Computed values

At the HSE06 hybrid DFT level, RuRhZnSn (space group F-43m) shows a mean density of states in a window of roughly ±0.2 eV centred on EF of 0.225 states/eV per atom and an average Fermi velocity of 10.03 10⁵ m/s.
According to PET-OMat-S (machine-learned potential), CsYTlInI6 (space group R3) has an elastic tensor component C44 of 3.88 GPa, a highest zone-center phonon frequency of the computed cell of 143.1 cm^-1, an enthalpy of mixing ΔH_mix from the R3 end members CsYTl2I6 and CsYIn2I6 of -0.686 meV/atom, a Poisson's ratio (Hill) of 0.377, a longitudinal sound speed in the polycrystalline material of 1.745 km s⁻¹ and a vt (polycrystal) of 0.774 km s⁻¹.
At the PET-OMat-S (machine-learned potential) level, Pt3Au6ZnHg2 (space group Cmm2) shows a formation energy from the elements of -0.03 eV per atom.
At the HSE06 hybrid DFT level, NbVAu2 (space group P4/mmm) (biaxial ε∥ = -1.5%, (110) plane) shows a volume of 16.1 Å³/atom.
At the PET-OMat-S (machine-learned potential) level, Na2HfAs2 (space group P-3m1) shows a lowest zone-centre optic mode frequency (negative when imaginary) of 83.82 cm^-1.
According to DFT-LDA, In3AlSbP3 (space group Pmm2) has a formation energy from the elements of -0.23 eV per atom.
At the rVV10 level, Cu2MoBr6 (space group R-3) (-2.4% biaxial strain in the (0001) plane) (remark: without LO-TO splitting) shows a top zone-centre optical mode of 223 cm^-1.
At the r²SCAN+D3(BJ) level, MgCd4Te3S2 (space group Cm) (remark: doubtful: it includes the strain energy of another functional's geometry) shows an enthalpy of mixing ΔH_mix from the Imm2 end members MgCd4Te5 and MgCd4S5 of 34.43 meV/atom.